Simulation summary

Crystal	Symmetry	Method	CIELAB lightness	Color coordinate a*	CIELAB b*	CIELAB chroma
Pt2 Sc1 Si2	C2/m, no. 12	r2SCAN	75	1	5	5
HfNi2Si2	I4/mmm	r2SCAN	72	-1	4	4
A15 Nb3Bi	-	r2SCAN	81	-2	3	4
MgZn2-type ZrRe2	-	r2SCAN	83	2	6	6
Eu2 Pt3 Si5	Ibam, no. 72	r2SCAN	72	3	1	3
Ca5 Pb3	P63/mcm, no. 193	r2SCAN	74	-3	-3	4
Co1 In1 Zr1	P-62m, no. 189	r2SCAN	79	-1	1	2
Co1 Sc1 Zr2	Pnma, no. 62	r2SCAN	80	-2	4	4
Al1 Co1 Fe1 Ga1	I-4m2, no. 119	r2SCAN	76	4	6	8
C1 La3 O2	Immm, no. 71	r2SCAN	54	1	9	9
BiScTaO6	P42nm	r2SCAN	52	5	12	13
Mo1 Pd3	R-3m, no. 166	r2SCAN	87	0.00	1	1
Cu4AuSi	Imma	r2SCAN	86	2	7	7
Se2 Ta5	I4/mmm, no. 139	r2SCAN+rVV10	76	-1	11	11
HgSnSe	Cmcm	r2SCAN+rVV10	77	0.00	-3	3
Ba2 Ga1 Ge1 Pt6	R-3m, no. 166	r2SCAN	76	4	-3	5
Al1 Pd3 Sc4	P4/mmm, no. 123	r2SCAN	74	-1	14	14
UIr2Ge2	P4/nmm	r2SCAN	75	3	4	5
Hf1 P1 Sb1 Ti1	P-3m1, no. 164	r2SCAN	73	3	0.00	3
Ba3 Mg4 Pd4	Immm, no. 71	r2SCAN	77	1	6	7
TaMoFe4	F-43m	r2SCAN	82	-1	0.00	1
V2ReRu	P4/mmm	r2SCAN	81	1	0.00	1
Ag6 Ba1 Sr2	P6/mmm, no. 191	r2SCAN	83	-2	4	5
Ni1 S1 Sn1	Pca21, no. 29	r2SCAN	78	0.00	3	3